compound  space group  system  method  remark  result
In4P3As  Amm2  -  GW (G0W0 from PBE)  -  calculated VBM–CBM gap 0.58 eV
MoCr3O8  Cmmm  at 1.5 GPa  DFT (PBE)  -  cell length a 6.370 Å; b lattice parameter 6.477 Å; lattice parameter c 5.915 Å; theoretical density 5.171 g/cm3; nearest-neighbor distance averaged over all atoms 1.927 Å; distance from oxygen to the closest atom in its first coordination shell 1.912 Å
ZrNCl  R-3m  (0001)-plane biaxial strain: -4.5%  rev-vdW-DF2  -  electron effective mass m* 0.74 m0
Pb2SiGe3  P3m1  (0001)-plane biaxial strain: +1%  DFT (PBE)  -  strain along the (0001) plane normal -0.625 %
Ti3TaSe8  P-3m1  -  PBE+D3(BJ)  -  cell volume per atom 20.6 Å³ per atom
NbTa2N3  P-6m2  uniaxially strained by -0.8% along [1-100]  DFT (PBE)  doubtful  D(E) averaged from about 0.2 eV below to about 0.2 eV above EF 0.051 states/eV per atom
BaSrRu2O6  Imm2  +3% uniaxial strain along [010], other dimensions held  AM05  -  magnetic moment 0.24 μ_B/atom
Bi2NbTe3  P-3m1  on the lattice of Bi2SbTe3  rev-vdW-DF2  doubtful  D(E) averaged from about 0.2 eV below to about 0.2 eV above EF 1.658 states/eV per atom
PbSiC2  P-4m2  -  r2SCAN+SOC  -  calculated VBM–CBM gap 1.07 eV
1T-HfS2  -  uniaxially strained by +1% along [11-20]  PBE+D3(BJ)  -  cell volume per atom 21.7 Å³ per atom
Ti2Pt2GeSi  Pmn21  -0.5% uniaxial strain along [010]  DFT (PBEsol)  doubtful: the average over energy may be far from the value at the Fermi level itself, and can even change the other way  D(E) averaged from about 0.4 eV below to about 0.4 eV above EF 0.449 states/eV per atom
HgCd4S5  Imm2  (001)-plane biaxial strain: +3%  DFT (LDA)  -  direction-averaged hole mass mh (harmonic mean) 0.137 m0; E_strained − E_unstrained 6.389 meV atom⁻¹; mean in-plane normal stress in the tension-positive convention 1.376 GPa
MgGeTe3  Pm  (001)-plane biaxial strain: -1.2%  PBE0  doubtful: the step to a band edge, which was taken from another method's bands, may not hold here  calculated VBM–CBM gap 1.41 eV
La2TiGaO6  P4/mmm  -  DFT (PBEsol)  -  formation enthalpy -3.02 eV per atom
elpasolite (AlNaK2F6)  -  -  DFT (r2SCAN)  -  electron effective mass m* 0.54 m0
GaAlNBi  Pmm2  -  WC  -  D(E) averaged from about 0.2 eV below to about 0.2 eV above EF 0.354 states/eV per atom
AlHgO2  R-3m  at 4 GPa  DFT (PBEsol)  -  D(E) averaged from about 0.2 eV below to about 0.2 eV above EF 0.350 states/eV per atom; average Fermi velocity 3.800 10⁵ m/s
NiNa2O2  Immm  +3% strain along [100], no Poisson relaxation  PET-MAD-S 1.6 (machine-learned potential)  -  lowest zone-center optical phonon frequency (negative if imaginary) 145.9 cm⁻¹
FeKSSe  Cc  (001)-plane biaxial strain: +2.4%  DFT (PBEsol)  not the ground state  cell volume per atom 25.0 Å³ per atom
SnS2  I4/m  -1.5% uniaxial strain along [001]  DFT (PBEsol)  -  average transverse strain 0.682 %
Ge3SiO8  Cmmm  (001)-plane biaxial strain: +1%  TASK  -  electron effective mass m* 0.34 m0
AlIn2Te2S2  P3m1  at 3 GPa  PBE+D3(BJ)  -  electronic density of states at the Fermi level N(EF) 0.452 states/eV per atom
NbHf3N4  R-3m  (0001)-plane biaxial strain: -1%  PET-OMAD-S (machine-learned potential)  -  cell volume per atom 11.0 Å³ per atom
ZnPtSr  Ima2  (001)-plane biaxial strain: +1.6%  DFT (PBE)  -  D(E) averaged from about 0.2 eV below to about 0.2 eV above EF 0.417 states/eV per atom; E_strained − E_unstrained 3.328 meV atom⁻¹; mean in-plane normal stress in the tension-positive convention 1.644 GPa